At the r²SCAN+rVV10 level, the etch step (*N)2(*NH)GeF + HF(g) → (*N)2GeF2···*NH2 (HF adding across the Ge-N back bond (to *NH); Ge in place of the reacting Si atom) on (0001) face of beta-Si3N4 carrying 6.0 NH2 and 6.0 NH groups per square nanometer (simulation box with 1.50 nm² in-plane area) (remark: charges from the smooth valence density) shows an overall Bader (AIM) charge on the atoms of gas-phase origin at the TS geometry of -0.23 e and a total Bader charge Q of the gas-derived atoms in the adsorbed-product structure of -0.23 e. At the r²SCAN+rVV10 level, the etch step (*O)2Si(OH)2 + HCOOH(g) → (*O)Si(OCHO)(OH)2 + *OH (HCOOH breaking the Si-O back bond; once the site has reacted with 1 H2O) on amorphous SiO2 with 4.1 OH per nm² (at the Si that starts bonded to O at 1.61, O at 1.63, O at 1.63 and O at 1.63 Å, whose 1.63 Å bond breaks, 1.45 nm² cell) (remark: one patch of a glass that a learned potential made; one site of one small amorphous model; the surface is metastable, as it has a lower form; charges from the smooth valence density) shows an overall Bader (AIM) charge on the atoms of gas-phase origin at the TS geometry of -0.10 e and a total Bader charge Q of the gas-derived atoms in the adsorbed-product structure of -0.11 e.